Simulation summary

Crystal & Space group & Theory & Atomic volume [Å3/atom] \\
\hline
Pd9AlSn2 & P4/mmm & MACE-MPA-0 (machine-learned potential) & 16 \\
MoRePAs$_3$ & Cm, No. 8 & MACE-MPA-0 (machine-learned potential) & 16 \\